Task: estimate the GGA-PBEsol result for ordered GaP0.25As0.5Sb0.25 (Pm).
Answer: length of lattice vector a 7.009 Å, lattice parameter b 4.043 Å, c-axis length 7.016 Å, density 5.151 g cm⁻³, mean nearest-neighbour (NN) spacing 2.434 Å and conventional unit cell angle β 109.5 deg